Relaxed structures from a DFT study of these cases:
- solid Fe(C20H28) (C20H28 has SMILES CC(C)(C)C([c-]1cccc1)C([c-]1cccc1)C(C)(C)C); molecular crystal, an ordered model of a disordered crystal
- gaseous Fe(C20H28) (C20H28 has SMILES CC(C)(C)C([c-]1cccc1)C([c-]1cccc1)C(C)(C)C); an ordered model of a disordered crystal

They can include metastable forms, forms that only their symmetry keeps from distorting, and reference structures, such as a clean host or a free molecule. Many lattices were held, and may come from another functional.

The crystal (Fe(C20H28)), relaxed in rev-vdW-DF2 with the lattice free:
{"group": "C2", "cell": {"a": 30.855, "b": 9.737, "c": 8.291, "beta": 97.36}, "sites": [["C", "4c", 0.0009, 0.9693, 0.7366], ["C", "4c", 0.0054, 0.208, 0.409], ["C", "4c", 0.0096, 0.4538, 0.2945], ["C", "4c", 0.0184, 0.8362, 0.2874], ["C", "4c", 0.0227, 0.0649, 0.3751], ["C", "4c", 0.0353, 0.3227, 0.3484], ["C", "4c", 0.0533, 0.2706, 0.1943], ["C", "4c", 0.0554, 0.8481, 0.4104], ["C", "4c", 0.0586, 0.9892, 0.4633], ["C", "4c", 0.0748, 0.3553, 0.4751], ["C", "4c", 0.088, 0.6531, 0.0374], ["C", "4c", 0.106, 0.0118, 0.9716], ["C", "4c", 0.109, 0.1428, 0.8929], ["C", "4c", 0.1106, 0.6968, 0.7663], ["C", "4c", 0.1279, 0.6682, 0.9459], ["C", "4c", 0.1414, 0.9259, 0.9318], ["C", "4c", 0.1453, 0.1381, 0.8011], ["C", "4c", 0.1536, 0.5327, 0.9449], ["C", "4c", 0.1581, 0.7914, 0.0129], ["C", "4c", 0.1646, 0.0045, 0.8227], ["C", "4c", 0.1649, 0.0815, 0.287], ["C", "4c", 0.1676, 0.8221, 0.2025], ["C", "4c", 0.1689, 0.5986, 0.3712], ["C", "4c", 0.1858, 0.2066, 0.2494], ["C", "4c", 0.1866, 0.9674, 0.2201], ["C", "4c", 0.1956, 0.7219, 0.3229], ["C", "4c", 0.2095, 0.8009, 0.4826], ["C", "4c", 0.2217, 0.1717, 0.163], ["C", "4c", 0.2229, 0.0244, 0.148], ["C", "4c", 0.2371, 0.6725, 0.2571], ["Fe", "2b", 0, 0.9167, 0.5], ["Fe", "4c", 0.1649, 0.0922, 0.0432], ["H", "4c", 0.0053, 0.5058, 0.6089], ["H", "4c", 0.0068, 0.743, 0.2236], ["H", "4c", 0.0167, 0.4297, 0.8048], ["H", "4c", 0.0263, 0.215, 0.6702], ["H", "4c", 0.0266, 0.2379, 0.1007], ["H", "4c", 0.0307, 0.9938, 0.8169], ["H", "4c", 0.0316, 0.5281, 0.2464], ["H", "4c", 0.0653, 0.3991, 0.5878], ["H", "4c", 0.0662, 0.5721, 0.9798], ["H", "4c", 0.0689, 0.7492, 0.0327], ["H", "4c", 0.0715, 0.354, 0.1427], ["H", "4c", 0.0758, 0.1836, 0.2198], ["H", "4c", 0.0771, 0.7651, 0.4569], ["H", "4c", 0.0824, 0.0284, 0.5614], ["H", "4c", 0.0828, 0.9859, 0.0557], ["H", "4c", 0.0873, 0.2299, 0.9021], ["H", "4c", 0.0877, 0.784, 0.7523], ["H", "4c", 0.0931, 0.6055, 0.7129], ["H", "4c", 0.0942, 0.2621, 0.5079], ["H", "4c", 0.0964, 0.43, 0.4249], ["H", "4c", 0.0967, 0.6257, 0.166], ["H", "4c", 0.1314, 0.4479, 0.9011], ["H", "4c", 0.1353, 0.8297, 0.2474], ["H", "4c", 0.1356, 0.0724, 0.3472], ["H", "4c", 0.1377, 0.7188, 0.6952], ["H", "4c", 0.1406, 0.6339, 0.4291], ["H", "4c", 0.1564, 0.2212, 0.7284], ["H", "4c", 0.1565, 0.5326, 0.2684], ["H", "4c", 0.1704, 0.5018, 0.0641], ["H", "4c", 0.1763, 0.3095, 0.282], ["H", "4c", 0.1785, 0.541, 0.8609], ["H", "4c", 0.1809, 0.8483, 0.5281], ["H", "4c", 0.1893, 0.5344, 0.4609], ["H", "4c", 0.1901, 0.773, 0.9695], ["H", "4c", 0.1939, 0.9699, 0.7741], ["H", "4c", 0.2249, 0.7295, 0.5759], ["H", "4c", 0.2301, 0.6068, 0.1488], ["H", "4c", 0.2331, 0.883, 0.467], ["H", "4c", 0.2427, 0.1126, 0.6483], ["H", "4c", 0.2428, 0.2595, 0.7755], ["H", "4c", 0.2443, 0.2436, 0.1176], ["H", "4c", 0.2456, 0.9672, 0.083]]}

A free molecule (20 C, 1 Fe and 28 H atoms), relaxed in rev-vdW-DF2:
49
pbc="F F F"
H -2.432 0.547 -3.378
H -2.122 -0.875 -2.369
H -0.836 -0.237 -3.411
H -2.029 2.262 -0.071
H -2.888 0.716 -0.282
H -3.101 2.023 -1.466
H -0.299 3.032 -1.729
H -1.332 2.613 -3.12
H 0.306 1.926 -2.986
H 0.251 -3.053 1.699
H -1.337 -3.812 1.421
H -1.214 -2.334 2.408
H -0.791 -3.77 -1.01
H 0.71 -2.854 -0.768
H -0.531 -2.251 -1.894
H -2.966 -2.97 -0.056
H -2.886 -1.373 -0.817
H -3.04 -1.502 0.945
H 0.572 -0.228 -1.453
H -1.138 -0.027 1.093
H 3.95 2.788 0.309
H 2.07 3.651 2.07
H 4.188 -0.842 1.911
H 2.771 0.229 3.967
H 2.753 1.054 -1.398
H -0.269 2.452 1.46
H 2.461 -1.469 -0.066
H 0.156 0.252 3.25
C -1.674 0.047 -2.752
C -2.366 1.522 -0.815
C -0.588 2.218 -2.41
C -0.813 -2.847 1.519
C -0.375 -2.752 -0.929
C -2.564 -1.95 0.056
C -0.056 0.369 -0.764
C -0.412 -0.579 0.466
C -1.186 1.01 -1.656
C -1.038 -2.009 0.241
C 2.901 2.501 0.32
C 1.911 2.956 1.249
C 3.109 -0.702 1.945
C 2.363 -0.139 3.029
C 2.263 1.604 -0.596
C 0.66 2.337 0.904
C 2.184 -1.06 0.905
C 0.979 -0.149 2.659
C 0.875 1.457 -0.223
C 0.852 -0.682 1.322
Fe 2 0.898 1.272
